| crystal | space group | case | functional | remark | result |
|---|---|---|---|---|---|
| cubic Nb$_4$InTe$_4$Se$_4$ | F$\bar{4}$3m, #216 | neutral $\mathrm{Nb_{Se}}$ defect, 52-atom host supercell, chemical potentials taken from the elemental phases | MS1 | doubtful: it includes the strain energy of another functional's geometry | E$_{form}$ 3.68 eV |
| tetragonal Ca$_2$Au$_3$InAl$_4$ | P$\bar{4}$m2, #115 | $\mathrm{Cd_{In}}$ defect, 1 out of 4 | r²SCAN | - | electronic DOS in a window of about ±0.4 eV centered on the Fermi energy 0.391 states/eV per atom |
| (110) tetragonal Pb$_3$SnSe$_4$ surface | P4/mmm, #123 | d$_{slab}$ = 15.1 Å | HISS | - | IP 4.48 eV |
| rhombohedral MoCo$_3$Si$_4$ | R3, #146 | - | PBEsol | - | computed E$_g$ 0.00 eV |
| monoclinic Mg$_5$Pt$_2$ | C2/c, #15 | - | SevenNet-l3i5 (machine-learned potential) | without LO-TO splitting | highest phonon wavenumber at q = 0 (without LO–TO splitting) 289 1/cm |
| Rh3Bi2S2 | R-3m | neutral Bi vacancy (6-fold site), 28-atom cell | PBEsol | - | electronic DOS in a window of about ±0.4 eV centered on the Fermi energy 0.549 states/eV per atom |
| C14N2H6SeS | P1 | - | optB88-vdW | doubtful: it includes the strain energy of another functional's geometry | energy of mixing ΔE$_{mix}$ (reference states: C$_7$NH$_3$S and C$_7$NH$_3$Se, both in space group P1) 0.493 meV per atom |
| (101) tetragonal Rb$_2$NiBr$_4$Cl$_2$ surface | I4/mmm, #139 | d$_{slab}$ = 11.6 Å | PBEsol | - | IP 5.75 eV |
| tetragonal PdCu$_2$In | P4/mmm, #123 | neutral $\mathrm{Cu_{Pd}}$ defect, 32-atom host supercell, chemical potentials taken from the elemental phases | HSE06 | doubtful: it includes the strain energy of another functional's geometry | E$_{form}$ 1.19 eV |
| (10$\bar{1}$0) rhombohedral SrThCl$_6$ surface | R$\bar{3}$, #148 | d$_{slab}$ = 5.9 Å | HSE06 | - | computed E$_g$ 5.62 eV |
| tetragonal CaGeN | P4/nmm, #129 | - | r²SCAN | - | lattice parameter a 3.643 Å; cell parameter along the c axis 7.172 Å |
| tetragonal Cs$_2$TeCl$_4$I$_2$ | I4/mmm, #139 | neutral $\mathrm{V_{Te}}$ defect, 36-atom supercell | r²SCAN+rVV10 | - | total magnetic moment per cell 4 Bohr magnetons; max. atomic spin moment m$_s$ 0.772 Bohr magnetons |